With LAK + Landauer transport, we obtain for the nitrogen-containing Σ = 3 (111)[11̄0] symmetrical tilt (coherent twin) boundary in face-centred cubic Ir (interstitial solute, areal density 3.12 nm⁻²) (remark: the same calculation in r2SCAN missed its lab check on pure metals' clean boundaries; may not be converged) a change in specific resistance relative to the clean grain boundary of 0.243 fΩ m², a specific resistance of 0.343 fΩ m², a mean electron reflection probability of 38.9 % and a Landauer G/A of 1.134 ×10¹⁵ S/m². Calculations on the bcc W Σ7(321)[1̄11] symmetric tilt GB with H solute (interstitial solute, areal density 2.66 nm⁻²) with PBEsol + SOC + Landauer transport (remark: the same calculation in r2SCAN missed its lab check on pure metals' clean boundaries; may not be converged) yield a change in specific resistance relative to the clean grain boundary of 0 fΩ m², a specific resistance of 1.28 fΩ m², a mean electron reflection probability of 49.8 % and a Landauer G/A of 0.3893 ×10¹⁵ S/m². With LAK + Landauer transport, we obtain for the Si-containing symmetric tilt CSL boundary Σ13 (510)[001] in fcc-Cu (sitting substitutionally on Cu positions, solute excess counted as 3.07 solute atoms per nm²) (remark: the same calculation in r2SCAN missed its lab check on pure metals' clean boundaries; may not be converged) a change in specific resistance relative to the clean grain boundary of 0.162 fΩ m², a specific resistance of 0.277 fΩ m², a mean electron reflection probability of 23.8 % and a Landauer G/A of 0.8582 ×10¹⁵ S/m². With PBEsol + Landauer transport, we obtain for O solute at the Σ9 (114)[11̄0] STGB in fcc Rh (interstitial solute, areal density 0.82 nm⁻²) (remark: the same calculation in r2SCAN missed its lab check on pure metals' clean boundaries; may not be converged) a change in specific resistance relative to the clean grain boundary of 0.057 fΩ m², a specific resistance of 0.476 fΩ m², a mean electron reflection probability of 52.8 % and a Landauer G/A of 1.111 ×10¹⁵ S/m².